First-principles data

orthorhombic LaCeCuO4 in Cmcm, No. 63 | GGA-PBEsol | average nearest-neighbor distance around Ce (CN = 4) 2.284 angstrom